{"compound": "BaMn2Ge2", "space_group": "I4/mmm, no. 139", "method": "r2SCAN", "quadrupole coupling size (Mn) [MHz]": 10.6, "highest NQR line (Mn) [MHz]": 3.17, "field gradient Vzz (Ge) [×10²¹ V/m²]": 14.4, "field gradient's asymmetry (Ge)": 0.00, "quadrupole coupling size (Ge) [MHz]": 68.1, "highest NQR line (Ge) [MHz]": 11.4}
{"compound": "Zr6RuRh5", "space_group": "Cmmm, no. 65", "method": "r2SCAN", "permittivity at 633 nm (ε1)": -1.6, "permittivity at 633 nm (ε2)": 12}
{"compound": "Y2PbAt2", "space_group": "R-3m", "method": "r2SCAN+rVV10", "hole mass (in the ab plane) [m_e]": 0.48, "hole mass (along c) [m_e]": 5.7}
{"compound": "Mg5Rh4Ir", "space_group": "P4/mmm", "system": "193Ir Mössbauer spectrum", "method": "r2SCAN", "isomer shift against Ir metal (Ir) [mm/s]": -0.21}
{"compound": "C14H13NO3S", "space_group": "P-1", "method": "r2SCAN+rVV10", "formation energy [eV per atom]": -0.19}
{"compound": "Bi2SnO5", "space_group": "Pnma, no. 62", "method": "r2SCAN", "density [g/cm³]": 8.37}
{"compound": "ScZr2As2", "space_group": "P4/mbm, no. 127", "method": "r2SCAN", "formation energy [eV per atom]": -1.19}
{"compound": "SrEu2(AsO4)2", "space_group": "R-3m, no. 166", "method": "r2SCAN shifted to the HSE06 gap", "refractive index at long wavelengths": 1.86, "electronic permittivity": 3.45, "refractive index at 589 nm": 1.91, "birefringence at long wavelengths": 0.015, "birefringence at 589 nm": 0.019, "onset of direct absorption at 1 per μm [eV]": 3.26}